* monoclinic HfO2 (P21/c), S on O's site next to a vacancy of O, charge -1, spin 1/2, on the O site with 3 Hf at a mean 2.08 Å and the O site with 3 Hf at a mean 2.08 Å, about C1 symmetry, nucleus: Hf with 6 O at 2.04 to 2.31 Å and 1 S at 2.40 Å, 4.46 Å from the atom with the most spin: HSE (remark: hardly checked against measurements for such a metal; this charge is never the stable one; the orbital term is left out, and may be large; the isotropic part lacks core polarization) hafnium-177 hyperfine interaction tensor eigenvalue closest to zero 22.2 MHz, hafnium-177 hyperfine interaction tensor eigenvalue with the middle absolute value 22.9 MHz, ¹⁷⁷Hf HFC principal value Aii (greatest in magnitude) 26.5 MHz
* HfCp2Cl adsorbed on Si-terminated HfSi(210) (axes b < c < a): rev-vdW-DF2 maximum C–C bond distance in the adsorbate 1.44 angstrom, r(Hf–Cl) within the adsorbate 2.54 angstrom
* wurtzite AlN (P6_3mc), complex formed by carbon incorporated on the nitrogen sublattice and carbon incorporated on the nitrogen sublattice (CN–CN), charge -1, spin 1/2, about Cs symmetry, nucleus: Al with 3 N at 1.90 to 1.91 Å and 1 C at 1.96 Å, 4.71 Å from the atom with the most spin: HSE (remark: the isotropic part lacks core polarization) smallest-magnitude principal value of the ²⁷Al hyperfine tensor 55.5 MHz, intermediate-magnitude principal value of the ²⁷Al hyperfine tensor 55.6 MHz, aluminum-27 A-tensor principal value with the largest magnitude 86.4 MHz
* surface reaction Si3H8* → SiH3SiHSiH3* + H* on silicon-terminated NbSi2(10-12) precovered with 7.8 CH3/nm², cell cross-section 1.53 nm^2: RPBE//rev-vdW-DF2 (remark: the surface itself rearranges; the layer rearranges into a higher form than its reference, and a lower one may exist; an adsorbed state may be short-lived; the barrier may be too high, as the path starts above the reactants' lowest state; may include a further rebuilding of the surface) reverse barrier referenced to the products adsorbed separately 0.86 eV